Computed values

## K<sub>2</sub>NbSnO<sub>6</sub> [Fm-3m], bismuth replacing niobium, site fraction 1/4
DFT (PBEsol) results
substitutional energy: 7.79 eV

## Hg<sub>4</sub>Zn<sub>3</sub>Se<sub>2</sub>Te<sub>5</sub> [Cm], lithium replacing mercury (site 3 of 4), site fraction 1/12
PET-OMat-S (machine-learned potential) results
substitutional energy: -1.30 eV

## YPd2Sn [P63/mmc], neutral Sn-on-Pd antisite, 32-atom cell
DFT (r2SCAN) results
mean outward relaxation of the nearest neighbours around the defect: 0.071 Å
maximum atomic displacement in the host lattice: 0.223 Å

## AgAlS2 [P3m1], Ru substituting for Ag, 1 in 9
HSE12 results
theoretical electronic gap between occupied and empty levels: 2.369 eV
net μ<sub>spin</sub> per cell: 3 μB
largest atomic spin magnetic moment: 2.248 μB